Calculated properties

Q: What does r²SCAN+rVV10 give for orthorhombic K₃InP₂ [Ibam]?
A: The electron density of states mass is 0.20 m_e, the effective density of conduction states at 300 K is 2.2e+18 per cm³, the distance to the next conduction band is 1.08 eV, the hole mass is 2.8 m_e, the hole density of states mass is 3.8 m_e and the effective density of valence states at 300 K is 1.9e+20 per cm³.

Q: What does DFT-r2SCAN give for trigonal TlYHgF₆ [P312]?
A: The electron density of states mass is 1.2 m_e, the effective density of conduction states at 300 K is 3.1e+19 per cm³, the distance to the next conduction band is 3.04 eV, the hole mass is 2.1 m_e, the hole density of states mass is 3.0 m_e and the effective density of valence states at 300 K is 1.3e+20 per cm³.

Task: estimate the r²SCAN+rVV10 result for orthorhombic CsLa₂AgSe₄ [Cmcm].
Answer: electron density of states mass 1.1 m_e, effective density of conduction states at 300 K 2.9e+19 per cm³, distance to the next conduction band 0.00 eV, hole mass 1.5 m_e, hole density of states mass 2.5 m_e and effective density of valence states at 300 K 9.7e+19 per cm³

Q: What does r²SCAN+U give for tetragonal Rb₂BaU₂O₇ [I4/mmm]?
A: The electron density of states mass is 9.9 m_e, the effective density of conduction states at 300 K is 7.8e+20 per cm³, the distance to the next conduction band of its spin is 0.00 eV, the hole density of states mass is 38 m_e, the effective density of valence states at 300 K is 5.9e+21 per cm³ and the distance to the next valence band of its spin is 0.00 eV.

Task: estimate the DFT-r2SCAN result for CuF2 [Pbca].
Answer: electron density of states mass 24 m_e, effective density of conduction states at 300 K 2.9e+21 per cm³, distance to the next conduction band of its spin 0.00 eV, hole mass 5.1 m_e, hole density of states mass 5.9 m_e and effective density of valence states at 300 K 3.6e+20 per cm³

Task: estimate the r²SCAN+rVV10 result for monoclinic K₃CeAc₂S₆ [C2/m].
Answer: electron density of states mass 11 m_e, effective density of conduction states at 300 K 9.7e+20 per cm³, distance to the next conduction band of its spin 0.00 eV, distance to the conduction bottom of the other spin 0.06 eV, hole density of states mass 19 m_e and effective density of valence states at 300 K 2.1e+21 per cm³

Task: estimate the DFT-r2SCAN result for tetragonal ZnF₂ [P4₂/nmc].
Answer: electron density of states mass 0.44 m_e, effective density of conduction states at 300 K 7.3e+18 per cm³, distance to the next conduction band 4.19 eV, hole mass 2.6 m_e, hole density of states mass 7.2 m_e and effective density of valence states at 300 K 4.9e+20 per cm³

Q: What does r²SCAN+U give for SrV3(BO3)4 [P1]?
A: The electron density of states mass is 10 m_e, the effective density of conduction states at 300 K is 8.4e+20 per cm³, the distance to the next conduction band of its spin is 0.63 eV, the distance to the conduction bottom of the other spin is 1.76 eV, the hole mass is 7.0 m_e and the hole density of states mass is 6.3 m_e.

Q: What does r²SCAN+U give for triclinic Ra₂Cu₂VF₁₂ [P1̄]?
A: The electron density of states mass is 28 m_e, the effective density of conduction states at 300 K is 3.7e+21 per cm³, the distance to the next conduction band of its spin is 0.06 eV, the hole mass is 32 m_e, the hole density of states mass is 19 m_e and the effective density of valence states at 300 K is 2e+21 per cm³.

Q: What does r²SCAN+rVV10 give for rhombohedral Cs₂K₂HgAs₂ [R3̄m]?
A: The electron density of states mass is 0.32 m_e, the effective density of conduction states at 300 K is 4.5e+18 per cm³, the distance to the next conduction band is 1.42 eV, the hole mass is 1.5 m_e, the hole density of states mass is 3.4 m_e and the effective density of valence states at 300 K is 1.6e+20 per cm³.

Task: estimate the r²SCAN+U result for cubic Pb₂CrTaO₆ [Fm3̄m].
Answer: electron density of states mass 0.53 m_e, effective density of conduction states at 300 K 9.8e+18 per cm³, distance to the next conduction band of its spin 0.01 eV, hole mass 3.6 m_e, hole density of states mass 5.7 m_e and effective density of valence states at 300 K 3.4e+20 per cm³

Task: estimate the DFT-r2SCAN result for orthorhombic Zn₂BeWN₄ [Pmn2₁].
Answer: electron density of states mass 6.0 m_e, effective density of conduction states at 300 K 3.7e+20 per cm³, distance to the next conduction band 0.00 eV, hole mass 1.1 m_e, hole density of states mass 2.8 m_e and effective density of valence states at 300 K 1.2e+20 per cm³

Q: What does r²SCAN+rVV10 give for rhombohedral Cs₂PbNp₃S₈ [R3m]?
A: The electron density of states mass is 6.8 m_e, the effective density of conduction states at 300 K is 4.5e+20 per cm³, the distance to the next conduction band of its spin is 0.01 eV, the hole mass is 22 m_e, the hole density of states mass is 8.7 m_e and the effective density of valence states at 300 K is 6.4e+20 per cm³.

Q: What does r²SCAN+rVV10 give for triclinic C₂₆H₂₀MnN₁₀O₄S₂ [P1̄]?
A: The electron density of states mass is 4.2 m_e, the effective density of conduction states at 300 K is 2.2e+20 per cm³, the distance to the next conduction band of its spin is 0.33 eV, the distance to the conduction bottom of the other spin is 0.01 eV, the hole density of states mass is 11 m_e and the effective density of valence states at 300 K is 8.6e+20 per cm³.

Q: What does DFT-r2SCAN give for Ba3SrF8 [I4/mmm]?
A: The electron density of states mass is 0.58 m_e, the effective density of conduction states at 300 K is 1.1e+19 per cm³, the distance to the next conduction band is 0.41 eV, the hole mass is 5.0 m_e, the hole density of states mass is 14 m_e and the effective density of valence states at 300 K is 1.3e+21 per cm³.

Task: estimate the DFT-r2SCAN result for monoclinic SrSnO₃ [C2/c].
Answer: electron density of states mass 0.40 m_e, effective density of conduction states at 300 K 6.5e+18 per cm³, distance to the next conduction band 2.17 eV, hole mass 8.1 m_e, hole density of states mass 11 m_e and effective density of valence states at 300 K 9e+20 per cm³

Task: estimate the r²SCAN+U result for orthorhombic GaVO₃ [Pnma].
Answer: electron density of states mass 1.5 m_e, effective density of conduction states at 300 K 4.5e+19 per cm³, distance to the next conduction band of its spin 0.17 eV, distance to the conduction bottom of the other spin 0.78 eV, hole mass 4.4 m_e and hole density of states mass 4.3 m_e

Q: What does r²SCAN+U give for rhombohedral NaSr₃UO₆ [R3̄c]?
A: The electron density of states mass is 4.2 m_e, the effective density of conduction states at 300 K is 2.2e+20 per cm³, the distance to the next conduction band of its spin is 0.00 eV, the distance to the conduction bottom of the other spin is 0.21 eV, the hole density of states mass is 24 m_e and the effective density of valence states at 300 K is 3e+21 per cm³.

Q: What does DFT-r2SCAN give for monoclinic Pb₂ScUS₆ [P2₁/c]?
A: The electron density of states mass is 1.7 m_e, the effective density of conduction states at 300 K is 5.7e+19 per cm³, the distance to the next conduction band of its spin is 0.00 eV, the hole density of states mass is 19 m_e, the effective density of valence states at 300 K is 2.1e+21 per cm³ and the distance to the next valence band of its spin is 0.00 eV.

Q: What does r²SCAN+rVV10 give for rhombohedral BSe [R3̄m]?
A: The electron density of states mass is 1.4 m_e, the effective density of conduction states at 300 K is 4.3e+19 per cm³, the distance to the next conduction band is 0.67 eV, the hole mass is 0.55 m_e, the hole density of states mass is 0.77 m_e and the effective density of valence states at 300 K is 1.7e+19 per cm³.

Task: estimate the r²SCAN+U result for K2CoPd2O6 [C2/m].
Answer: electron density of states mass 3.6 m_e, effective density of conduction states at 300 K 1.7e+20 per cm³, distance to the next conduction band of its spin 0.42 eV, distance to the conduction bottom of the other spin 0.01 eV, hole mass 14 m_e and hole density of states mass 9.8 m_e

Q: What does r²SCAN+rVV10 give for tetragonal Ra₂IBrF₂ [P4mm]?
A: The electron density of states mass is 0.52 m_e, the effective density of conduction states at 300 K is 9.4e+18 per cm³, the distance to the next conduction band is 0.17 eV, the hole mass is 2.2 m_e, the hole density of states mass is 4.0 m_e and the effective density of valence states at 300 K is 2e+20 per cm³.

Task: estimate the r²SCAN+rVV10 result for rhombohedral Rb₄LaCe₃S₈ [R3̄m].
Answer: electron density of states mass 2.2 m_e, effective density of conduction states at 300 K 8e+19 per cm³, distance to the next conduction band of its spin 0.00 eV, distance to the conduction bottom of the other spin 0.11 eV, hole density of states mass 23 m_e and effective density of valence states at 300 K 2.8e+21 per cm³

Q: What does DFT-r2SCAN give for tetragonal Na₄NpO₅ [I4/m]?
A: The electron density of states mass is 22 m_e, the effective density of conduction states at 300 K is 2.5e+21 per cm³, the distance to the next conduction band of its spin is 0.00 eV, the hole density of states mass is 40 m_e, the effective density of valence states at 300 K is 6.4e+21 per cm³ and the distance to the next valence band of its spin is 0.00 eV.

Q: What does r²SCAN+U give for monoclinic Li₂Al₂CrSbO₈ [Cm]?
A: The electron density of states mass is 0.68 m_e, the effective density of conduction states at 300 K is 1.4e+19 per cm³, the distance to the next conduction band of its spin is 0.28 eV, the hole mass is 6.0 m_e, the hole density of states mass is 12 m_e and the effective density of valence states at 300 K is 1e+21 per cm³.

Task: estimate the r²SCAN+rVV10 result for SrSbS2F [P4/nmm].
Answer: electron density of states mass 0.93 m_e, effective density of conduction states at 300 K 2.3e+19 per cm³, distance to the next conduction band 0.00 eV, hole mass 0.079 m_e, hole density of states mass 0.64 m_e and effective density of valence states at 300 K 1.3e+19 per cm³

Q: What does r²SCAN+rVV10 give for KTl2PaBr8 [P2/m]?
A: The electron density of states mass is 26 m_e, the effective density of conduction states at 300 K is 3.3e+21 per cm³, the distance to the next conduction band is 0.20 eV, the hole mass is 2.6 m_e, the hole density of states mass is 2.6 m_e and the effective density of valence states at 300 K is 1e+20 per cm³.

Task: estimate the DFT-r2SCAN result for tetragonal NaAg₂PO₄ [I4̄2m].
Answer: electron density of states mass 0.44 m_e, effective density of conduction states at 300 K 7.2e+18 per cm³, distance to the next conduction band 4.23 eV, hole mass 1.0 m_e, hole density of states mass 1.1 m_e and effective density of valence states at 300 K 3e+19 per cm³

Task: estimate the r²SCAN+rVV10 result for C7H16B9N [Cc].
Answer: electron density of states mass 10 m_e, effective density of conduction states at 300 K 8e+20 per cm³, distance to the next conduction band 0.00 eV, hole mass 15 m_e, hole density of states mass 12 m_e and effective density of valence states at 300 K 1e+21 per cm³

Q: What does DFT-r2SCAN give for monoclinic Li₂Sc₂ZrS₆ [C2/m]?
A: The electron density of states mass is 1.6 m_e, the effective density of conduction states at 300 K is 4.9e+19 per cm³, the distance to the next conduction band is 0.32 eV, the hole mass is 0.75 m_e, the hole density of states mass is 1.9 m_e and the effective density of valence states at 300 K is 6.8e+19 per cm³.

Q: What does r²SCAN+rVV10 give for monoclinic Tl₂CeScSe₄ [P2/m]?
A: The electron density of states mass is 1.4 m_e, the effective density of conduction states at 300 K is 4e+19 per cm³, the distance to the next conduction band of its spin is 0.03 eV, the distance to the conduction bottom of the other spin is 0.06 eV, the hole mass is 44 m_e and the hole density of states mass is 12 m_e.

Task: estimate the r²SCAN+rVV10 result for triclinic KCmCl₄ [P1̄].
Answer: electron density of states mass 30 m_e, effective density of conduction states at 300 K 4.1e+21 per cm³, distance to the next conduction band of its spin 0.04 eV, hole mass 7.4 m_e, hole density of states mass 9.3 m_e and effective density of valence states at 300 K 7.1e+20 per cm³